DFT results

Sn2YLu3C2 (P3m1, #156) / r2SCAN / formation energy from the elements: -0.70 eV/atom
CsLiRe2O8 (P-3m1) / r2SCAN / formation energy from the elements: -2.02 eV/atom
NaCs4I3 (Pm-3m, #221) / r2SCAN / formation energy from the elements: -1.26 eV/atom
PtPdMg2 (P4/mmm, #123) / r2SCAN / formation energy from the elements: -0.82 eV/atom
Zr4Ca3BaO12 (R-3, #148) / r2SCAN / formation energy from the elements: -3.57 eV/atom
cubic perovskite BaLiF3 / HSE06 / formation energy from the elements: -3.63 eV/atom
BiAgSBr2 (Cmcm, #63) / r2SCAN+rVV10 / formation energy from the elements: -0.57 eV/atom
IrZrGe (P-62m, #189) / r2SCAN / formation energy from the elements: -0.92 eV/atom